When Ni4Mn3Fe [I4/mmm] is calculated with DFT-HSE06 (remark: doubtful: it includes the strain energy of another functional's geometry), the ΔH_mix relative to NiFe (P4/mmm) and NiMn (P4/mmm) is 76.36 meV atom⁻¹.